{"compound": "HgPb2ZnTe4", "space_group": "C2/m, No. 12", "method": "r2SCAN", "mean distance d_avg of the 6 nearest atoms from the Pb site [Å]": 3.248}
{"compound": "PbSiO4", "space_group": "P2/c, No. 13", "method": "r2SCAN", "mean distance d_avg of the 6 nearest atoms from the Pb site [Å]": 2.192}
{"compound": "Ga2PbTe4", "space_group": "C2/m, No. 12", "method": "PBEsol", "mean distance d_avg of the 6 nearest atoms from the Pb site [Å]": 3.211}
{"compound": "HfPbGe2O8", "space_group": "C2/m", "method": "r2SCAN", "mean distance d_avg of the 6 nearest atoms from the Pb site [Å]": 2.149}
{"compound": "lead metaniobate", "space_group": "C2/m, No. 12", "method": "r2SCAN", "mean distance d_avg of the 6 nearest atoms from the Pb site [Å]": 2.538}
{"compound": "YAgPb2S4", "space_group": "P2/m, No. 10", "method": "r2SCAN", "mean distance d_avg of the 6 nearest atoms from the Pb site [Å]": 2.973}
{"compound": "lead antimonate", "space_group": "C2/m, No. 12", "method": "PBEsol", "mean distance d_avg of the 6 nearest atoms from the Pb site [Å]": 2.515}
{"compound": "MgPb2HgTe4", "space_group": "P2/m, No. 10", "method": "PBEsol", "mean distance d_avg of the 6 nearest atoms from the Pb site [Å]": 3.200}